DFT results

Formula & Space group & Case & Method & Remark & Result \\
\hline
2H-AlN & - & Na_Al defect, charge +2, spin 1, about C3v symmetry, nucleus: Al with 4 N at 1.87 to 1.91 Å, 3.25 Å from the atom with the most spin, mean of 3 alike & HSE06 & the ground state is unsure; may be spin-contaminated & ²⁷Al CQ 5.70 MHz; nuclear quadrupole coupling asymmetry η 0.05; Voronoi spin population of the atom 0.002 electrons; s-orbital spin population in the atom's PAW sphere 0.003 electrons; site-projected net spin of p character (PAW sphere) 0.005 electrons; d-orbital spin population in the atom's PAW sphere -0.004 electrons \\
Ni(CO)4 on I-precovered (4.8 nm⁻²) Ni-terminated δ-Ni2Si(100), b<a<c & - & slab area 1.05 × 10⁻¹⁴ cm² per cell & optB88-vdW//rev-vdW-DF2 & the same calculation in rev-vdW-DF2 missed its lab check on clean surfaces; the layer rearranges into a higher form than its reference, and a lower one may exist; it may split as it lands; an adsorbed state may be short-lived & change in adsorbate binding energy from the clean surface (positive = weakened, negative = strengthened) 0.18 eV \\
amorphous Ga2O3 & - & Ga atom (bonded to 5 O; 3.41 Å from the defect) at interstitial H (charge -1; as H on metal; nearest metals Ga at 1.5 Å, Ga at 2.6 Å, Ga at 3.4 Å, Ga at 3.4 Å and Ga at 3.5 Å) & LAK on r²SCAN geometries & such values missed their lab check; a learned potential made the glass; usually not the lowest form at this charge & ⁷¹Ga NMR quadrupolar coupling parameter C_Q -20.1 MHz \\
α-cristobalite SiO2(101) with a single-silanol density of 4.9 nm⁻² & - & reaction O-SiHMe2* + NH3 → O-SiMe2(NH2)* + H2 (co-reactant's ligand exchange; following O-H* + SiH2Me2 → O-SiHMe2* + H2; the grafted Si is bonded to one O of the surface), simulation box cross-sectional area: 1.63 nm2 & r²SCAN+rVV10 & - & lower limit of the transition-state imaginary vibrational frequency 344 cm-1 \\
the aqueous cleavage of the Si-N bond of Si(NH2)(OH)2-N(SiH3)2 (a cluster model of silicon nitride) by F⁻ with NH4⁺ & - & 3 further explicit waters, etchant at 1 mol/L, its parts already together, associative path & ωB97M-V/C-PCM//B3LYP-D4 & this method missed its lab check; ωB97M-V's Si-N barriers are far below those from measured etch rates & Gibbs energy of activation at 25 °C taken as the largest increase from the reactants or any preceding minimum 58.0 kJ/mol; log10 k (Eyring, per bond, k in s⁻¹, 25 °C, 1 M preassociated etchant) 2.6 \\
amorphous In-Zn oxide (In:Zn = 2:1) & - & O atom (bonded to 3 In and 1 Zn; 3.57 Å from the defect) at interstitial H (charge -1; as a hydroxyl; nearest metals Zn at 2.5 Å, In at 2.6 Å, In at 2.6 Å, Zn at 2.7 Å and In at 2.9 Å) & r2SCAN & not checked against measurements; a learned potential made the glass; it may ionize in a larger cell; metals trap two of the electrons, and in HSE06 such forms are almost never as stable as charge +1; includes a lasting rearrangement of the glass; without the cell's charged background, about 0.2 eV higher per unit of positive charge; with the core hole its sign may differ & initial-state O 1s core-level shift (CLS) from the mean O binding energy in the defect-free film -0.12 eV; ΔEB(O 1s, initial state) with respect to the same site in the defect-free cell -0.11 eV \\
hexagonal GaN & - & N_i-Mn_Ga complex, minimum-energy configuration at every charge state & HSE06 & not checked against measurements & CTL (+1/0) referenced to the valence band edge, cell volume changed hydrostatically by -1.5% 1.038 eV; CTL (+1/0) referenced to the valence band edge, cell volume changed hydrostatically by +1.5% 0.984 eV; ε(+1/0) − E_VBM at -2% biaxial (001) strain 0.956 eV; ε(+1/0) − E_VBM at +2% biaxial (001) strain 0.928 eV; ε(+1/0) − E_VBM for the lowest-energy orientation under [100] uniaxial stress at -1% strain 0.924 eV; ε(+1/0) − E_VBM for the lowest-energy orientation under [100] uniaxial stress at +1% strain 0.984 eV \\
C & No. 227 & Nb_C defect, total magnetic moment 1 μB for q = 0 and 2 μB for q = -1 & HISS & such values missed their lab check & classical (Franck-Condon) emission energy for radiative electron capture at charge 0 1.83 eV; vertical defect-to-conduction-band transition energy, initial charge -1 1.94 eV; Eem for hole capture at q = -1 (vertical, if radiative) 4.08 eV; vertical photoionization energy for hole emission from charge state 0 4.19 eV \\